tungsten monocarbide (WC) in P-6m2, hexagonal, Cu in solid solution, Δμ<sub>i</sub> ≤ 0 and vacancy E<sub>f</sub> ≥ 0 as the only bounds on the rich limits, no limits from other compounds by PBEsol on r2SCAN geometries (remark: the same calculation in r2SCAN missed its lab check) → equilibrium activation energy for diffusion by the W vacancy mechanism, relative to its most stable site (W-rich limit) 9.54 eV, activation energy for C-vacancy-mediated diffusion at equilibrium under W-rich conditions, referenced to the most stable site 5.57 eV, activation energy for W-vacancy-mediated diffusion at equilibrium under C-rich conditions, referenced to the most stable site 9.05 eV, equilibrium activation energy for diffusion by the C vacancy mechanism, relative to its most stable site (C-rich limit) 7.04 eV